Computed values

When a surface Ir atom (bonded to 9 Ir, and to 2 C of the adsorbate; 0.2 Å above the adsorbate-free surface's top heavy atom; one of 2 alike) beside the adsorbed product of the step RuCp2 → Ru(C5H5)* + C5H5* on bare Ir(111) slab (θ = 0.98 nm⁻²) is calculated with r²SCAN on r²SCAN+rVV10 geometries (remark: the product may have lower forms), the ground-state q_Bader(Ir) is 0.06 e and the QTAIM charge of Ir in the presence of the core hole, including the hole's charge is -0.10 e.